Computed values

initially clean TiO$_2$-terminated tetragonal SrTiO$_3$(001) slab with 9.9 HF per square nanometre adsorbed, A = 1.21 nm² per surface cell by HSE06//r²SCAN+rVV10 (remark: a rebuilt layer, which a real surface needn't reach) → highest occupied energy level in the top half of the slab with respect to vacuum -8.11 eV, conduction band minimum of the slab's upper half relative to vacuum -4.62 eV
Si(111), with one OH on each top Si atom, after replacing 7.8 OH per nm² by Cl, 1.15 nm² cell by HSE06//r²SCAN+rVV10 (remark: r2SCAN+rVV10 missed its lab check on level shifts) → highest occupied energy level in the top half of the slab with respect to vacuum -6.25 eV, conduction band minimum of the slab's upper half relative to vacuum -4.63 eV
Cu$_2$O(111) at zero adsorbate coverage, A = 1.24 nm² per surface cell by r²SCAN+rVV10 → highest occupied energy level in the top half of the slab with respect to vacuum -5.18 eV, conduction band minimum of the slab's upper half relative to vacuum -4.31 eV
Ge(100)-(2×1), with one H on each dimer atom, after adsorbing 18.8 O per nm², 1.28 nm² cell by r²SCAN+rVV10 (remark: a rebuilt layer, which a real surface needn't reach; this method missed its lab check on level shifts) → highest occupied energy level in the top half of the slab with respect to vacuum -6.45 eV, conduction band minimum of the slab's upper half relative to vacuum -5.11 eV